Computed values

Sr3Ga3N5 (P-1); DFT-HSE06; computed smallest valence-to-conduction band separation at the same k-point 2.55 eV; computed band gap including spin-orbit coupling 2.54 eV
Y3Ag (#62); DFT-r2SCAN; net magnetic moment μ 0.00 μB/atom
MgBeSe2 (#122); DFT-r2SCAN; bulk modulus K 63 GPa
monoclinic K2TeBr6; DFT-HSE06; computed smallest valence-to-conduction band separation at the same k-point 3.02 eV
MnGa4 (#229); DFT-r2SCAN; theoretical density 6.42 g/cc; E_compound − E_competing phases -36 meV per atom; atomization energy per atom 3.06 eV/atom; N(EF) 0.22 per eV per atom
V3Ru4Si (R-3m), (01-12) surface; DFT-r2SCAN; surface energy 2.70 J/m2
Co2HfGa (#225); DFT-r2SCAN; E_f -0.46 eV/atom
Zr5PS4 (#71); DFT-r2SCAN; theoretical density 5.60 g/cc; E_compound − E_competing phases 207 meV per atom; atomization energy per atom 5.96 eV/atom; N(EF) 0.49 per eV per atom
Cu3SbTe4 (#121), (102) face; DFT-r2SCAN; surface energy 0.28 J/m2
Y3Ni4As4 (#71); DFT-r2SCAN; bulk modulus K 125 GPa
Y2TiWO8 (I-4); DFT-r2SCAN; average volume per atom 12.1 A^3/atom
Mn2Fe21B6 (#225), (111) face; DFT-r2SCAN; WF 4.22 eV
Au3PSe4 (Pmn21), (120) surface; DFT-r2SCAN; surface energy 0.06 J/m2
Hg3Ga2S6 (#146); r²SCAN+rVV10, at 300 K with vibrations; V(300 K) from r2SCAN with phonon contributions 24.16 A^3/atom
ZnSb2O5 (Pbca); DFT-r2SCAN; E_f -1.49 eV/atom
MnTi2O5 (#63); r²SCAN+U; largest local moment 4.07 μB; magnetization 0.00 T; magnetic energy difference ΔE = E_other − EFM (lowest-energy other order) -12.4 meV per magnetic atom
Heusler Co2TiSn; the RPA on formation and cohesion (on r²SCAN's orbitals); atomisation energy per atom within the random phase approximation (RPA) 4.45 eV/atom
YTaGe (P4/nmm); DFT-r2SCAN; modulus of rigidity 62 GPa; modulus of elasticity in tension 158 GPa
Cd3In2Se6 (#146); r²SCAN+rVV10; E_f -0.70 eV/atom
Hg2CdTe2S (#36); r²SCAN+rVV10; bulk modulus K 48 GPa
Si2ON2 (#36), (221) face; DFT-r2SCAN (remark: may be polar); surface energy 2.62 J/m2
layered LiMoO2 (#166); r²SCAN+rVV10; net magnetic moment μ 0.00 μB/atom
TiMnPt2 (#139), (112) face; DFT-r2SCAN; WF 4.45 eV
Rh2CrSn (#139); DFT-r2SCAN; modulus of rigidity 93 GPa; modulus of elasticity in tension 240 GPa
Sc2Co (I4/mcm), (312) surface; DFT-r2SCAN; WF 2.96 eV
Mn3O4 (#141); G₀W₀@HSE06; smallest same-spin direct gap from G0W0 on top of HSE06 3.39 eV; spin splitting of the conduction band edge (HSE06+G0W0) 0.00 eV; G₀W₀(HSE06) fundamental gap 3.36 eV; energy separation between spin-up and spin-down valence band maxima from one-shot GW on HSE06 0.00 eV
ZnBeGe2N4 (#121); DFT-r2SCAN; net magnetic moment μ 0.00 μB/atom
Fe2CoAl (#71); DFT-r2SCAN; theoretical density 6.94 g/cc; E_compound − E_competing phases 51 meV per atom; atomization energy per atom 4.65 eV/atom; N(EF) 0.57 per eV per atom
Ca6VO8 (#225), bands: r2scan, kelvin: 600; r²SCAN+DMFT on the frontier bands at 600 K; instantaneous m_loc along one axis (DMFT, frontier bands) 1 μB
SiPN3 (#31); r²SCAN+rVV10; E_f -0.82 eV/atom
KNaCdO2 (#15); AFQMC on cohesion (against r²SCAN); auxiliary-field quantum Monte Carlo correction to the cohesive energy -0.01 eV/atom
NaFeAlH6 (#149), (0001) face, NM calculation; DFT-r2SCAN; surface energy 0.47 J/m2